compound; symmetry; functional; ⟨vF⟩ [10⁵ m/s]
PtCoOSe; R3m; PW91; 2.877